Task: estimate the HSE06 on r2SCAN geometries result for an O atom (bonded to 5 Zn; 2.73 Å from the defect) at an O vacancy with one H 2.5 Å away (charge -1; as H on metal; the missing O was bonded to 1 In and 3 Zn; the metals nearest to the vacant site are Zn at 1.5 Å, Zn at 1.7 Å, In at 2.1 Å, Zn at 2.1 Å and Zn at 3.1 Å) in amorphous ternary oxide containing indium and zinc in a mole ratio of 1 to 3 (remark: such values missed their lab check; a learned potential made the glass; it may ionize in a larger cell; metals trap two of the electrons, and in HSE06 such forms are almost never as stable as charge +1).
Answer: quadrupole coupling C_Q of ¹⁷O 1.77 MHz

Task: estimate the HISS result for the vacancy–nitrogen complex (VGa–NO) in β-Ga2O3 (C2/m) (Ga site with 4 O neighbours at a mean 1.84 Å and O site with 3 Ga neighbours at a mean 1.87 Å, magnetic moment 1 μ_B at q = +1 and 2 μ_B at q = 0, metastable configuration at q = +1) (remark: it has rearranged away from the named sites; the same atoms are lower as another defect; one charge is never the lowest (negative U); such values missed their lab check).
Answer: relaxation energy (charge +1, from the geometry of charge 0) 2.58 eV